Relaxed structures from a DFT study of Y on Al's site at the threading edge (a-type) dislocation in AlN (P63mc)

They can include metastable forms and reference structures, such as a clean host or a free molecule. Learned potentials proposed many of the starting structures, and made any amorphous part.

The defect in the dipole's cell (Al339N340Y, charge -2), relaxed in r2SCAN:
680
Lattice="26.4386 0 -0.0002 1.6211 26.9622 -0.0001 0 0 9.9566" pbc="T T T"
N 8.985 9.052 1.825
N 22.2 16.189 1.818
N 20.886 18.999 1.826
N 23.557 18.965 1.8
N 24.342 21.928 1.836
N 22.186 0.139 1.896
N 18.913 0.168 1.901
N 25.511 0.28 1.893
N 2.388 0.44 1.894
N 15.578 0.367 1.9
N 5.698 0.605 1.897
N 12.263 0.565 1.901
N 8.979 0.669 1.901
N 20.565 2.808 1.895
N 23.801 2.824 1.895
N 0.646 2.945 1.895
N 17.322 2.887 1.899
N 3.96 3.111 1.898
N 14.016 3.071 1.901
N 7.316 3.311 1.902
N 10.663 3.294 1.903
N 19.007 5.506 1.895
N 22.183 5.471 1.892
N 25.372 5.517 1.893
N 2.164 5.649 1.899
N 15.804 5.624 1.901
N 12.52 5.845 1.909
N 5.462 5.866 1.908
N 8.982 6.244 1.936
N 20.659 8.177 1.884
N 23.722 8.176 1.883
N 17.616 8.271 1.886
N 26.776 8.27 1.884
N 3.339 8.46 1.881
N 14.629 8.451 1.884
N 6.212 8.749 1.859
N 11.755 8.733 1.862
N 19.211 10.942 1.875
N 22.193 10.873 1.872
N 25.18 10.93 1.872
N 1.688 11.112 1.877
N 16.272 11.125 1.88
N 4.592 11.364 1.873
N 13.372 11.362 1.876
N 7.488 11.61 1.861
N 10.481 11.607 1.862
N 20.715 13.595 1.859
N 23.676 13.579 1.855
N 17.8 13.797 1.874
N 26.598 13.765 1.868
N 3.064 14.014 1.874
N 14.895 14.026 1.877
N 5.991 14.224 1.872
N 11.972 14.227 1.874
N 8.983 14.296 1.872
N 19.308 16.445 1.864
N 25.096 16.392 1.853
N 1.542 16.673 1.867
N 16.412 16.7 1.873
N 4.482 16.867 1.874
N 13.474 16.88 1.878
N 7.474 16.97 1.877
N 10.485 16.974 1.879
N 26.379 19.325 1.85
N 18.017 19.36 1.865
N 2.897 19.505 1.87
N 15.049 19.533 1.879
N 5.92 19.623 1.879
N 12.028 19.639 1.883
N 8.975 19.669 1.882
N 20.013 21.945 1.909
N 16.848 22.12 1.897
N 27.485 22.064 1.889
N 4.224 22.219 1.885
N 7.39 22.312 1.888
N 10.543 22.328 1.89
N 13.691 22.264 1.892
N 22.168 24.36 1.898
N 18.734 24.64 1.892
N 25.593 24.592 1.889
N 2.457 24.742 1.888
N 15.439 24.825 1.897
N 5.729 24.892 1.891
N 8.967 24.974 1.894
N 12.191 24.952 1.896
Y 22.205 20.856 2.119
Al 22.205 17.932 2.424
Al 25.025 18.192 2.435
Al 18.42 21.132 2.439
Al 25.908 21.082 2.441
Al 23.984 23.636 2.445
Al 20.333 23.664 2.441
Al 22.179 1.945 2.472
Al 18.934 1.976 2.474
Al 25.466 2.064 2.475
Al 2.333 2.224 2.476
Al 15.635 2.156 2.477
Al 5.666 2.403 2.477
Al 12.309 2.364 2.479
Al 8.987 2.478 2.478
Al 20.587 4.604 2.477
Al 23.783 4.62 2.477
Al 0.575 4.731 2.479
Al 17.384 4.684 2.48
Al 3.85 4.894 2.482
Al 14.125 4.858 2.484
Al 7.216 5.1 2.501
Al 10.777 5.08 2.505
Al 19.108 7.304 2.482
Al 22.188 7.267 2.479
Al 25.277 7.313 2.481
Al 1.908 7.437 2.485
Al 16.055 7.419 2.486
Al 4.906 7.627 2.487
Al 13.064 7.611 2.489
Al 7.726 7.93 2.496
Al 10.237 7.918 2.496
Al 20.683 9.973 2.477
Al 23.7 9.97 2.476
Al 17.69 10.07 2.481
Al 26.704 10.066 2.479
Al 3.221 10.257 2.48
Al 14.745 10.255 2.481
Al 6.12 10.522 2.478
Al 11.846 10.512 2.479
Al 8.984 10.75 2.478
Al 19.212 12.734 2.473
Al 22.191 12.66 2.468
Al 25.178 12.717 2.47
Al 1.676 12.91 2.475
Al 16.287 12.929 2.477
Al 4.585 13.153 2.477
Al 13.379 13.155 2.478
Al 7.502 13.361 2.481
Al 10.464 13.36 2.482
Al 20.702 15.374 2.458
Al 23.684 15.352 2.454
Al 17.803 15.601 2.471
Al 26.601 15.56 2.467
Al 3.061 15.811 2.472
Al 14.9 15.827 2.476
Al 5.999 16 2.479
Al 11.962 16.004 2.481
Al 8.981 16.067 2.481
Al 19.399 18.255 2.452
Al 1.458 18.474 2.461
Al 16.499 18.505 2.467
Al 4.431 18.654 2.473
Al 13.52 18.668 2.478
Al 7.457 18.752 2.477
Al 10.497 18.756 2.479
Al 2.669 21.28 2.464
Al 15.241 21.314 2.469
Al 5.827 21.406 2.471
Al 12.105 21.423 2.476
Al 8.971 21.454 2.475
Al 27.281 23.837 2.457
Al 17.047 23.895 2.465
Al 4.123 24 2.467
Al 13.79 24.049 2.473
Al 7.363 24.099 2.472
Al 10.575 24.117 2.474
Al 22.165 26.207 2.461
Al 18.823 26.414 2.467
Al 25.502 26.359 2.471
Al 2.382 26.521 2.47
Al 15.507 26.613 2.474
Al 5.692 26.68 2.472
Al 12.224 26.747 2.475
Al 8.97 26.769 2.474
N 7.696 7.838 4.347
N 10.268 7.83 4.348
N 8.984 10.72 4.334
N 20.69 15.337 4.338
N 23.698 15.315 4.333
N 22.204 17.877 4.292
N 25.041 18.16 4.314
N 19.414 18.261 4.345
N 18.929 2.009 4.387
N 22.184 1.972 4.385
N 25.466 2.087 4.384
N 15.63 2.188 4.389
N 2.335 2.254 4.386
N 5.67 2.43 4.391
N 12.301 2.394 4.394
N 8.986 2.503 4.393
N 20.589 4.619 4.382
N 23.786 4.636 4.381
N 0.573 4.748 4.383
N 17.385 4.702 4.385
N 3.846 4.916 4.388
N 14.126 4.88 4.391
N 7.229 5.131 4.396
N 10.755 5.116 4.398
N 19.112 7.3 4.374
N 22.19 7.266 4.373
N 25.274 7.311 4.373
N 1.895 7.429 4.371
N 16.068 7.409 4.374
N 4.875 7.602 4.366
N 13.094 7.585 4.369
N 20.68 9.957 4.366
N 23.703 9.956 4.365
N 26.711 10.049 4.366
N 17.683 10.051 4.369
N 3.228 10.235 4.367
N 14.739 10.232 4.371
N 6.125 10.492 4.358
N 11.841 10.481 4.36
N 22.191 12.636 4.354
N 19.197 12.708 4.359
N 25.193 12.692 4.356
N 1.694 12.886 4.363
N 16.273 12.907 4.368
N 4.602 13.129 4.364
N 13.363 13.129 4.367
N 7.51 13.339 4.356
N 10.455 13.337 4.357
N 26.617 15.536 4.351
N 17.797 15.586 4.359
N 3.078 15.787 4.362
N 14.886 15.802 4.367
N 6.01 15.983 4.364
N 11.951 15.986 4.366
N 8.981 16.054 4.364
N 1.466 18.451 4.354
N 16.496 18.483 4.362
N 4.436 18.643 4.366
N 7.458 18.746 4.37
N 10.495 18.749 4.372
N 13.515 18.656 4.371
N 18.403 21.128 4.363
N 25.874 21.072 4.371
N 2.656 21.285 4.374
N 15.241 21.315 4.377
N 5.824 21.413 4.376
N 12.104 21.427 4.379
N 8.97 21.46 4.378
N 23.897 23.646 4.376
N 20.386 23.723 4.375
N 17.048 23.927 4.386
N 27.269 23.862 4.373
N 4.123 24.022 4.379
N 7.364 24.117 4.381
N 10.574 24.132 4.383
N 13.788 24.067 4.385
N 22.161 26.26 4.386
N 25.492 26.373 4.386
N 18.822 26.455 4.385
N 2.384 26.55 4.382
N 15.5 26.645 4.389
N 5.696 26.708 4.385
N 8.971 26.792 4.387
N 12.22 26.771 4.388
N 22.563 20.646 4.487
Al 5.446 5.873 4.942
Al 12.536 5.851 4.945
Al 8.985 6.299 4.865
Al 8.985 8.994 4.947
Al 25.078 16.401 4.94
Al 23.5 19.006 4.897
Al 26.328 19.3 4.947
Al 24.061 21.799 4.925
Al 27.412 22.06 4.94
Al 18.908 0.193 4.96
Al 22.183 0.156 4.958
Al 25.497 0.286 4.961
Al 15.584 0.386 4.967
Al 2.381 0.46 4.962
Al 5.697 0.623 4.962
Al 12.267 0.581 4.964
Al 8.981 0.683 4.963
Al 20.566 2.821 4.963
Al 23.801 2.84 4.961
Al 17.322 2.905 4.963
Al 0.64 2.961 4.962
Al 3.955 3.133 4.961
Al 14.02 3.091 4.963
Al 7.316 3.333 4.956
Al 10.665 3.317 4.957
Al 19.013 5.514 4.963
Al 22.184 5.48 4.963
Al 25.367 5.528 4.962
Al 15.815 5.633 4.96
Al 2.151 5.659 4.959
Al 20.66 8.178 4.966
Al 23.72 8.178 4.965
Al 17.622 8.267 4.968
Al 26.771 8.268 4.966
Al 3.33 8.448 4.967
Al 14.638 8.439 4.969
Al 6.215 8.714 4.96
Al 11.754 8.7 4.961
Al 19.207 10.938 4.966
Al 22.192 10.871 4.964
Al 25.183 10.925 4.965
Al 1.694 11.101 4.965
Al 16.268 11.116 4.967
Al 4.601 11.345 4.966
Al 13.364 11.343 4.968
Al 7.498 11.584 4.966
Al 10.471 11.581 4.966
Al 20.711 13.595 4.96
Al 23.678 13.577 4.959
Al 17.801 13.8 4.962
Al 26.602 13.76 4.959
Al 3.073 13.998 4.963
Al 14.888 14.012 4.967
Al 6.001 14.208 4.967
Al 11.964 14.21 4.969
Al 8.983 14.283 4.967
Al 22.2 16.2 4.952
Al 19.337 16.47 4.951
Al 1.537 16.66 4.957
Al 16.422 16.689 4.964
Al 4.482 16.855 4.965
Al 13.477 16.866 4.97
Al 7.475 16.961 4.969
Al 10.486 16.965 4.97
Al 20.992 19.058 4.992
Al 18.066 19.342 4.968
Al 2.87 19.495 4.962
Al 15.076 19.519 4.97
Al 5.91 19.619 4.967
Al 12.039 19.632 4.971
Al 8.976 19.667 4.969
Al 19.936 22.023 5.045
Al 16.876 22.121 4.967
Al 4.2 22.224 4.96
Al 7.385 22.318 4.965
Al 10.55 22.332 4.967
Al 13.711 22.264 4.967
Al 22.153 24.414 4.956
Al 25.54 24.551 4.954
Al 18.75 24.659 4.983
Al 2.435 24.751 4.958
Al 15.453 24.836 4.967
Al 5.722 24.906 4.962
Al 8.969 24.986 4.964
Al 12.199 24.962 4.965
N 6.212 8.749 6.837
N 11.756 8.734 6.84
N 8.985 9.052 6.803
N 7.488 11.61 6.839
N 10.481 11.607 6.84
N 20.718 13.606 6.838
N 23.674 13.587 6.837
N 17.806 13.808 6.85
N 26.597 13.766 6.844
N 22.202 16.22 6.811
N 25.094 16.394 6.818
N 19.324 16.472 6.829
N 1.541 16.672 6.846
N 23.587 18.973 6.768
N 20.915 19.121 6.81
N 26.383 19.316 6.83
N 18.012 19.364 6.838
N 2.897 19.506 6.848
N 24.22 21.836 6.831
N 19.926 21.978 6.826
N 27.471 22.066 6.838
N 22.183 0.137 6.875
N 18.911 0.175 6.877
N 25.503 0.266 6.871
N 2.386 0.437 6.872
N 15.579 0.37 6.879
N 5.697 0.604 6.875
N 12.263 0.566 6.879
N 8.979 0.669 6.879
N 20.566 2.808 6.874
N 23.801 2.823 6.873
N 0.643 2.94 6.874
N 17.321 2.889 6.878
N 3.959 3.11 6.876
N 14.016 3.072 6.88
N 7.316 3.311 6.88
N 10.663 3.294 6.882
N 19.008 5.507 6.873
N 22.184 5.471 6.87
N 25.372 5.517 6.872
N 2.163 5.648 6.877
N 15.804 5.625 6.879
N 12.52 5.845 6.888
N 5.461 5.866 6.886
N 8.982 6.244 6.914
N 20.659 8.179 6.862
N 23.722 8.177 6.862
N 17.617 8.273 6.864
N 26.776 8.271 6.862
N 3.338 8.459 6.86
N 14.629 8.453 6.863
N 19.212 10.947 6.854
N 22.193 10.876 6.85
N 25.179 10.932 6.852
N 1.688 11.112 6.855
N 16.274 11.129 6.858
N 4.592 11.364 6.852
N 13.372 11.362 6.854
N 3.063 14.014 6.852
N 14.896 14.027 6.855
N 5.99 14.224 6.851
N 11.973 14.227 6.853
N 8.983 14.296 6.851
N 16.415 16.702 6.852
N 4.481 16.868 6.852
N 13.476 16.88 6.856
N 7.473 16.97 6.855
N 10.486 16.974 6.857
N 15.05 19.532 6.856
N 5.919 19.624 6.857
N 12.028 19.638 6.86
N 8.975 19.669 6.86
N 16.831 22.123 6.854
N 4.22 22.219 6.858
N 7.389 22.312 6.864
N 10.542 22.328 6.866
N 13.688 22.263 6.865
N 22.16 24.38 6.881
N 25.564 24.544 6.864
N 18.736 24.649 6.887
N 2.452 24.737 6.865
N 15.437 24.827 6.874
N 5.727 24.891 6.868
N 8.967 24.974 6.872
N 12.191 24.952 6.873
Al 22.19 12.664 7.448
Al 25.176 12.721 7.45
Al 20.703 15.388 7.441
Al 23.682 15.363 7.44
Al 17.816 15.616 7.448
Al 26.599 15.558 7.443
Al 22.179 17.976 7.413
Al 25.053 18.167 7.431
Al 19.415 18.296 7.433
Al 1.468 18.47 7.444
Al 18.388 21.132 7.443
Al 25.952 21.073 7.415
Al 2.667 21.283 7.435
Al 5.826 21.406 7.447
Al 23.924 23.606 7.435
Al 27.277 23.832 7.437
Al 17.045 23.891 7.448
Al 4.122 23.999 7.444
Al 7.363 24.099 7.449
Al 22.159 26.212 7.448
Al 25.491 26.335 7.442
Al 2.38 26.517 7.447
Al 5.691 26.68 7.45
Al 22.18 1.942 7.452
Al 18.933 1.978 7.454
Al 25.462 2.056 7.452
Al 2.332 2.223 7.454
Al 15.635 2.157 7.458
Al 5.665 2.402 7.455
Al 12.309 2.364 7.457
Al 8.987 2.478 7.456
Al 20.587 4.604 7.456
Al 23.784 4.619 7.456
Al 0.574 4.728 7.457
Al 17.384 4.685 7.458
Al 3.85 4.894 7.461
Al 14.125 4.859 7.463
Al 7.216 5.1 7.479
Al 10.777 5.08 7.484
Al 19.108 7.304 7.46
Al 22.189 7.268 7.458
Al 25.277 7.313 7.459
Al 1.907 7.437 7.463
Al 16.056 7.42 7.464
Al 4.906 7.627 7.466
Al 13.065 7.612 7.467
Al 7.726 7.93 7.474
Al 10.237 7.919 7.474
Al 20.684 9.975 7.456
Al 23.699 9.972 7.455
Al 17.691 10.073 7.459
Al 26.703 10.067 7.457
Al 3.22 10.257 7.458
Al 14.747 10.257 7.459
Al 6.12 10.522 7.456
Al 11.847 10.512 7.457
Al 8.984 10.751 7.456
Al 19.214 12.741 7.452
Al 1.675 12.91 7.452
Al 16.292 12.934 7.454
Al 4.585 13.153 7.455
Al 13.38 13.155 7.457
Al 7.502 13.361 7.46
Al 10.465 13.36 7.46
Al 3.061 15.81 7.452
Al 14.903 15.827 7.456
Al 5.999 16 7.457
Al 11.963 16.004 7.46
Al 8.981 16.067 7.46
Al 16.499 18.504 7.455
Al 4.433 18.654 7.452
Al 13.52 18.668 7.457
Al 7.457 18.752 7.455
Al 10.497 18.756 7.457
Al 22.958 20.562 7.484
Al 15.234 21.316 7.45
Al 12.103 21.423 7.452
Al 8.97 21.454 7.452
Al 20.366 23.62 7.471
Al 13.789 24.048 7.451
Al 10.575 24.116 7.452
Al 18.825 26.414 7.461
Al 15.507 26.613 7.453
Al 12.224 26.747 7.453
Al 8.969 26.769 7.452
N 1.895 7.43 9.349
N 4.875 7.603 9.344
N 13.094 7.584 9.347
N 7.696 7.838 9.325
N 10.268 7.829 9.326
N 20.681 9.958 9.344
N 23.703 9.958 9.343
N 17.683 10.05 9.347
N 26.709 10.051 9.344
N 3.228 10.235 9.345
N 14.738 10.229 9.348
N 6.125 10.492 9.336
N 11.84 10.48 9.338
N 8.983 10.719 9.312
N 22.19 12.64 9.332
N 19.198 12.708 9.337
N 25.187 12.7 9.334
N 1.694 12.884 9.341
N 16.268 12.898 9.344
N 4.602 13.128 9.342
N 13.361 13.127 9.345
N 7.51 13.339 9.334
N 10.455 13.337 9.335
N 20.685 15.345 9.316
N 23.683 15.342 9.315
N 26.62 15.527 9.328
N 17.779 15.562 9.335
N 3.08 15.785 9.34
N 14.878 15.798 9.345
N 6.01 15.982 9.342
N 11.948 15.985 9.344
N 8.98 16.053 9.343
N 22.14 17.963 9.266
N 25.068 18.135 9.298
N 19.315 18.19 9.3
N 1.483 18.447 9.333
N 16.455 18.475 9.344
N 4.443 18.642 9.344
N 7.459 18.745 9.348
N 10.49 18.748 9.35
N 13.499 18.655 9.349
N 23.116 20.655 9.307
N 18.247 21.133 9.337
N 26.042 21.089 9.321
N 2.698 21.29 9.346
N 23.952 23.672 9.347
N 18.929 2.001 9.367
N 22.183 1.97 9.364
N 25.468 2.092 9.36
N 15.633 2.181 9.369
N 2.337 2.257 9.363
N 5.67 2.432 9.369
N 12.301 2.395 9.372
N 8.986 2.504 9.371
N 20.588 4.617 9.361
N 23.785 4.636 9.359
N 17.385 4.699 9.364
N 0.573 4.75 9.36
N 3.847 4.917 9.366
N 14.127 4.878 9.369
N 7.229 5.131 9.374
N 10.755 5.116 9.376
N 19.112 7.299 9.352
N 22.189 7.266 9.351
N 25.274 7.312 9.351
N 16.068 7.407 9.352
N 15.195 21.322 9.359
N 5.835 21.414 9.353
N 12.09 21.429 9.357
N 8.969 21.46 9.355
N 20.394 23.636 9.382
N 17.029 23.929 9.366
N 27.293 23.872 9.355
N 4.132 24.026 9.357
N 7.366 24.118 9.359
N 10.572 24.134 9.361
N 13.78 24.071 9.363
N 22.16 26.244 9.371
N 18.827 26.43 9.373
N 25.503 26.387 9.355
N 2.389 26.559 9.359
N 15.498 26.647 9.368
N 5.698 26.711 9.363
N 8.971 26.794 9.365
N 12.219 26.774 9.366
Al 8.985 6.299 9.843
Al 22.184 0.15 9.933
Al 18.908 0.178 9.938
Al 25.503 0.294 9.937
Al 15.589 0.372 9.943
Al 2.385 0.465 9.94
Al 5.698 0.625 9.94
Al 12.267 0.582 9.942
Al 8.981 0.684 9.941
Al 20.565 2.817 9.94
Al 23.8 2.839 9.939
Al 17.323 2.901 9.941
Al 0.641 2.964 9.939
Al 3.956 3.135 9.939
Al 14.022 3.087 9.941
Al 7.317 3.334 9.934
Al 10.665 3.317 9.935
Al 19.013 5.513 9.941
Al 22.184 5.479 9.941
Al 25.367 5.529 9.94
Al 15.816 5.631 9.939
Al 2.151 5.661 9.937
Al 12.536 5.849 9.923
Al 5.446 5.874 9.92
Al 20.66 8.178 9.944
Al 23.72 8.179 9.943
Al 17.622 8.266 9.946
Al 26.77 8.269 9.944
Al 3.33 8.448 9.946
Al 14.638 8.437 9.947
Al 6.215 8.714 9.938
Al 11.754 8.699 9.939
Al 8.985 8.994 9.925
Al 19.207 10.938 9.944
Al 22.191 10.874 9.942
Al 25.18 10.93 9.942
Al 1.694 11.1 9.944
Al 16.266 11.111 9.945
Al 4.601 11.345 9.944
Al 13.363 11.341 9.945
Al 7.498 11.584 9.944
Al 10.471 11.58 9.944
Al 20.712 13.602 9.938
Al 23.67 13.593 9.936
Al 17.794 13.788 9.94
Al 26.603 13.757 9.939
Al 3.073 13.997 9.941
Al 14.886 14.009 9.944
Al 6.001 14.207 9.945
Al 11.963 14.209 9.947
Al 8.983 14.283 9.946
Al 22.178 16.258 9.915
Al 25.086 16.391 9.934
Al 19.311 16.453 9.932
Al 1.539 16.657 9.934
Al 16.416 16.685 9.939
Al 4.483 16.854 9.944
Al 13.473 16.867 9.947
Al 7.475 16.961 9.947
Al 10.484 16.964 9.948
Al 23.527 18.974 9.917
Al 20.816 19.183 9.893
Al 18.03 19.345 9.929
Al 26.35 19.305 9.924
Al 2.882 19.497 9.94
Al 15.055 19.524 9.946
Al 5.914 19.62 9.946
Al 12.03 19.634 9.948
Al 8.974 19.667 9.948
Al 20.025 21.697 9.941
Al 24.34 21.848 9.913
Al 27.491 22.075 9.943
Al 4.222 22.229 9.941
Al 7.389 22.32 9.944
Al 10.544 22.335 9.946
Al 13.689 22.269 9.948
Al 22.156 24.374 9.921
Al 18.775 24.593 9.935
Al 25.563 24.58 9.931
Al 2.448 24.763 9.938
Al 15.449 24.84 9.943
Al 5.726 24.911 9.941
Al 8.969 24.988 9.943
Al 12.196 24.965 9.943
Al 16.829 22.129 9.95
